With DFT-HSE06, we obtain for an As vacancy near the interface of Al2O3 on As-terminated In0.5Ga0.5As(001) (9.7 Å into the In0.5Ga0.5As from interface 1, the upper As-terminated (001) face of In0.5Ga0.5As against Al2O3, at a site bonded to 2 Ga + 2 In) (remark: one site in one model; one charge is only metastable; this method missed its lab check) an ET,vert(0→+1) − EV(In0.5Ga0.5As) of 0.34 eV, an energy gained by relaxing the defect in charge state +1 from the geometry of charge state 0 of 0.42 eV and a mass-weighted displacement ΔQ between charge states +1 and 0 of 6.3 amu^½ Å.